Computed values

Sb6SSe3Te5 (space group P1), Vac(Se)^{×} (site 2 of 3), supercell size: 30 atoms by HSE06+D3(BJ) => calculated widest band gap in the vicinity of the Fermi level 0.571 eV, calculated electronic gap between occupied and empty levels 0.571 eV
Ba2VPO7 (space group Cm), Va(O)^{×} (site 3 of 5), supercell size: 33 atoms by DFT (PBEsol) => calculated widest band gap in the vicinity of the Fermi level 2.017 eV, calculated electronic gap between occupied and empty levels 2.017 eV
Ag2ZnSnS4 (space group I-42m), P(Sn), on 1 of 4 sublattice sites by hybrid DFT (HSE06) => calculated widest band gap in the vicinity of the Fermi level 1.056 eV, calculated electronic gap between occupied and empty levels 0.000 eV
CdI2-type SnSe2, Pb(Sn), on 1 of 9 sublattice sites by r²SCAN0 (remark: doubtful) => calculated widest band gap in the vicinity of the Fermi level 1.550 eV, calculated electronic gap between occupied and empty levels 1.550 eV [experiment: undoped SnSe2 (trigonal, P-3m1): band gap 0.97 eV]
YSc5InN7 (space group R3m), Pb(Sc) (site 2 of 5), on 1 of 15 sublattice sites by DD-PBE0 => calculated widest band gap in the vicinity of the Fermi level 0.668 eV, calculated electronic gap between occupied and empty levels 0.480 eV, total spin moment ms of the cell 1 Bohr magnetons, maximum local spin moment 0.195 Bohr magnetons
NaICl2 (space group P63/mmc) by hybrid DFT (HSE06) => calculated widest band gap in the vicinity of the Fermi level 2.640 eV, calculated electronic gap between occupied and empty levels 2.640 eV
Sc2C3N6 (space group R-3c) by DD-r²SCANH => calculated widest band gap in the vicinity of the Fermi level 5.538 eV, calculated electronic gap between occupied and empty levels 5.538 eV
Mg3V2O8 (space group R-3m), S(O) (3-fold site), on 1 of 32 sublattice sites by DFT-LDA => calculated widest band gap in the vicinity of the Fermi level 2.239 eV, calculated electronic gap between occupied and empty levels 2.239 eV [experiment: undoped Mg3V2O8 (Cmce): optical gap 3.85 eV (fundamental absorption boundary, optical absorption)]